First-principles data

CCSD(T)//ωB97X-D3(BJ) predicts that the gas-phase dissociative ionization e⁻ + SnH3Ph → SnH2Ph⁺ + H + 2 e⁻ (remark: not checked against measurements) has a thermochemical threshold energy at 0 K of 9.97 eV.

PBE0-D3(BJ)//ωB97X-D3(BJ) gives the polar dissociation of an isolated GeF2(OH)2 molecule to GeF2(OH)⁺ and OH⁻ by electron impact (remark: not checked against measurements) a thermochemical threshold energy at 0 K of 11.95 eV.